Computed values

formula & symmetry & case & observed & theory & remark & result \\
\hline
InBaN & P4/nmm & - & - & r2SCAN+SOC & - & density of states N(E) averaged over approximately E_F ± 0.4 eV 0.212 states/eV per atom \\
BiInCdMg & Pmmm & - & - & DFT (LDA) & - & density of states N(E) averaged over approximately E_F ± 0.4 eV 0.389 states/eV per atom; highest Gamma-point phonon wavenumber of the calculated cell 196.5 1/cm \\
Ru3Mn3NbTa2Ti3 & Cmm2 & - & - & DFT-r2SCAN & - & density of states N(E) averaged over approximately E_F ± 0.4 eV 0.267 states/eV per atom; highest Gamma-point phonon wavenumber of the calculated cell 341.7 1/cm; formation energy referenced to the P4mm phases of TiNbMnRu and TiTaMnRu 0.494 meV per atom \\
epsilon-Ti2N & P42/mnm & - & - & r2SCAN+SOC & - & density of states N(E) averaged over approximately E_F ± 0.4 eV 0.468 states/eV per atom \\
Pb3Si3Ge2 & Pmm2 & - & - & BEEF-vdW & - & density of states N(E) averaged over approximately E_F ± 0.4 eV 0.261 states/eV per atom; formation energy referenced to the Pmm2 phases of Pb3Ge5 and Pb3Si5 30.61 meV per atom \\
Ga2Ta2ScHf & Imma & - & - & SCAN & - & density of states N(E) averaged over approximately E_F ± 0.4 eV 0.722 states/eV per atom \\
AgCuCa10 & I4/mmm & (110) biaxial strain, ε = -1.2% & - & HISS & - & density of states N(E) averaged over approximately E_F ± 0.4 eV 0.773 states/eV per atom; energy relative to the unstrained structure 1.524 meV per atom; mean biaxial stress (tension positive) -0.551 GPa \\
Zn4Pt6MoNb & I4/mmm & - & - & DFT-PBEsol & - & density of states N(E) averaged over approximately E_F ± 0.4 eV 0.418 states/eV per atom; Hill shear modulus 93.50 GPa; VRH-averaged elastic modulus E 245.6 GPa; highest Gamma-point phonon wavenumber of the calculated cell 224.8 1/cm; formation energy referenced to the P4/mmm phases of MoPt3Zn2 and NbPt3Zn2 -9.370 meV per atom; Poisson's ratio ν_H in the Hill approximation 0.314 \\
ordered ZrTiSi0.5Ge0.5 & Imma & - & - & DFT-r2SCAN & - & density of states N(E) averaged over approximately E_F ± 0.4 eV 0.774 states/eV per atom; highest Gamma-point phonon wavenumber of the calculated cell 350.1 1/cm; formation energy referenced to the P4/nmm phases of ZrTiSi and ZrTiGe 0.356 meV per atom \\
Ru2NiAl3 & P4/mmm & - & - & OFR2 & - & density of states N(E) averaged over approximately E_F ± 0.4 eV 0.583 states/eV per atom \\
Nb2La5O12 & C2/m & - & - & DFT-r2SCAN & doubtful: a missing or small moment may come from starting with too little spin, or none & density of states N(E) averaged over approximately E_F ± 0.4 eV 0.109 states/eV per atom \\
PtV2HfS8 & C2/m & - & - & DFT (LDA) & - & density of states N(E) averaged over approximately E_F ± 0.4 eV 0.500 states/eV per atom; spin polarization near the Fermi level 36.57 %; largest atomic spin magnetic moment 0.876 Bohr magnetons \\
AlMg & Cmmm & using the MgZn cell parameters & - & HSE12 & doubtful: the k-mesh, or the interpolation on it, may be too coarse & density of states N(E) averaged over approximately E_F ± 0.4 eV 0.297 states/eV per atom \\
ordered Sr0.5Ca0.5Mn2P2 & Cmmm & - & - & PBEsol+SOC & - & density of states N(E) averaged over approximately E_F ± 0.4 eV 0.758 states/eV per atom; largest atomic spin magnetic moment 1.239 Bohr magnetons; maximum absolute m_orb over all atomic sites 0.015 Bohr magnetons; formation energy referenced to the I4/mmm phases of CaMn2P2 and SrMn2P2 19.19 meV per atom \\
CuSrBaO2Se & I4/mmm & (001) biaxial strain, ε = +1% & - & DFT-PBEsol & - & density of states N(E) averaged over approximately E_F ± 0.4 eV 0.373 states/eV per atom; energy relative to the unstrained structure 2.401 meV per atom; mean biaxial stress (tension positive) 1.968 GPa \\
Sr4Au6GaSi & Fmm2 & - & - & SCAN+rVV10 & - & density of states N(E) averaged over approximately E_F ± 0.4 eV 0.445 states/eV per atom \\
Sn8AuAgIr2 & I4/mmm & - & - & rMS-RPBEl & - & density of states N(E) averaged over approximately E_F ± 0.4 eV 0.413 states/eV per atom \\
Zn2CuAu & Pmmn & - & - & vdW-DF2 & - & density of states N(E) averaged over approximately E_F ± 0.4 eV 0.316 states/eV per atom \\
PtHfSe2Te2 & Cm & - & - & SCAN+rVV10 & - & density of states N(E) averaged over approximately E_F ± 0.4 eV 0.166 states/eV per atom \\
Pd3Fe & R-3m & - & Pd3Fe (Cu3Au type, Pm-3m): ordered moment = 2.73 μB (for Fe, 300 K, neutron diffraction and magnetization) & PBEsol+SOC & - & density of states N(E) averaged over approximately E_F ± 0.4 eV 1.074 states/eV per atom; largest atomic spin magnetic moment 3.254 Bohr magnetons; maximum absolute m_orb over all atomic sites 0.076 Bohr magnetons \\
Hf2SiPTe2 & P-4m2 & - & - & HSE06+D3(BJ) & - & density of states N(E) averaged over approximately E_F ± 0.4 eV 0.192 states/eV per atom \\
Sc2Sb & P4/nmm & - & - & DFT-HSE06 & - & density of states N(E) averaged over approximately E_F ± 0.4 eV 0.648 states/eV per atom \\
Ga3Y6Mg2Si & I4mm & (001) biaxial strain, ε = -2.4% & - & DFT-r2SCAN & - & density of states N(E) averaged over approximately E_F ± 0.4 eV 0.591 states/eV per atom; energy relative to the unstrained structure 6.178 meV per atom; mean biaxial stress (tension positive) -1.490 GPa \\
Ti6VMoC4 & R3m & - & - & SOGGA & - & density of states N(E) averaged over approximately E_F ± 0.4 eV 0.740 states/eV per atom \\
ordered Ba0.5Ca0.5VNiSb2 & C222 & - & - & mBEEF & - & density of states N(E) averaged over approximately E_F ± 0.4 eV 0.545 states/eV per atom; spin polarization near the Fermi level 8.96 %; largest atomic spin magnetic moment 2.210 Bohr magnetons \\
Ti5NbC6 & P-3m1 & [0001] axis strained uniaxially by +1.5% & - & r2SCAN+SOC & - & density of states N(E) averaged over approximately E_F ± 0.4 eV 0.205 states/eV per atom; energy relative to the unstrained structure 3.488 meV per atom; uniaxial stress (+ tensile, − compressive) 7.119 GPa \\
AgSO4 & P-1 & (010) biaxial strain, ε = +3% & - & DFT-r2SCAN & - & density of states N(E) averaged over approximately E_F ± 0.4 eV 0.311 states/eV per atom; energy relative to the unstrained structure 2.647 meV per atom; mean biaxial stress (tension positive) 1.002 GPa \\
Hf3WS8 & P-6m2 & - & - & HSE06+D3(BJ) & - & density of states N(E) averaged over approximately E_F ± 0.4 eV 0.144 states/eV per atom; Hill shear modulus 29.72 GPa; VRH-averaged elastic modulus E 75.88 GPa; c11 183.8 GPa; c12 67.26 GPa; c13 9.74 GPa \\
IrSiGe & Pmn2_1 & - & - & DFT-HSE06 & - & density of states N(E) averaged over approximately E_F ± 0.4 eV 0.268 states/eV per atom; highest Gamma-point phonon wavenumber of the calculated cell 448.9 1/cm; formation energy referenced to the Pnnm phases of IrGe2 and IrSi2 -9.702 meV per atom \\
Ni2CuAl3 & Imma & - & - & DFT-HSE06 & - & density of states N(E) averaged over approximately E_F ± 0.4 eV 0.300 states/eV per atom; Hill shear modulus 65.32 GPa; VRH-averaged elastic modulus E 167.6 GPa; highest Gamma-point phonon wavenumber of the calculated cell 380.9 1/cm; formation energy referenced to the P6/mmm phases of AlCu and AlNi -8.298 meV per atom; Poisson's ratio ν_H in the Hill approximation 0.283 \\
RuAsO4 & I41md & - & - & vdW-DF-C09 & - & density of states N(E) averaged over approximately E_F ± 0.4 eV 0.393 states/eV per atom \\
PbFe2Ba3O9 & P-3m1 & - & - & DFT-HSE06 & not the ground state & density of states N(E) averaged over approximately E_F ± 0.4 eV 0.076 states/eV per atom; spin polarization near the Fermi level 95.24 %; largest atomic spin magnetic moment 3.706 Bohr magnetons \\